compound & symmetry & system & theory & remark & result \\
\hline
elemental silicon (Si) & - & substitutional rhodium (Rh(Si)), charge 0, spin 1/2, about C3v symmetry, nucleus: Si with 1 Rh at 2.30 Å and 3 Si at 2.35 to 2.39 Å, 3.9 Å from the atom with the most spin, mean of 3 alike & HSE06 & sensitive to the k-mesh & ∫(ρ↑ − ρ↓) dV over the atom's Voronoi cell 0.041 electrons; p-orbital spin population in the atom's PAW sphere 0.004 electrons; Nd↑ − Nd↓ in the atom's PAW sphere 0.005 electrons \\
4H-SiC & P63mc & vacancy of Si next to interstitial H, 4H polytype, charge -1, spin 1, on the hexagonal site of Si, about C3v symmetry, nucleus: Si with 4 C at 1.83 to 1.91 Å, 1.83 Å from the atom with the most spin, mean of 6 alike & HSE06 & - & ∫(ρ↑ − ρ↓) dV over the atom's Voronoi cell 0.009 electrons; PAW-sphere s spin population of the atom -0.003 electrons; p-orbital spin population in the atom's PAW sphere -0.004 electrons; Nd↑ − Nd↓ in the atom's PAW sphere 0.009 electrons \\
HfO2 & Pca21 & vacancy of Hf next to a vacancy of O, charge -1, spin 1/2, on the O site with 3 Hf at a mean 2.10 Å, about C1 symmetry, nucleus: Hf with 7 O at 2.03 to 2.25 Å, 2.08 Å from the atom with the most spin & r2SCAN on HSE06 geometries & this charge is never the stable one; the electron may be partly the host's own & ∫(ρ↑ − ρ↓) dV over the atom's Voronoi cell -0.013 electrons \\
beta-Si3N4 & P63/m & vacancy of N, charge -2, spin 1/2, on the N site with 3 Si at a mean 1.74 Å, about Cs symmetry, nucleus: Si with 3 N at 1.83 to 1.91 Å and 2 Si at 2.47 Å, with the most spin & PBEsol on HSE06 geometries & - & ∫(ρ↑ − ρ↓) dV over the atom's Voronoi cell 0.223 electrons \\
alpha-quartz SiO2 & P3221 & B on Si's site next to interstitial Cu, charge +1, spin 1/2, about C1 symmetry, nucleus: Si with 4 O at 1.58 to 1.65 Å, 2.78 Å from the atom with the most spin & DD-PBE0 on HSE06 geometries & - & ∫(ρ↑ − ρ↓) dV over the atom's Voronoi cell 0.001 electrons \\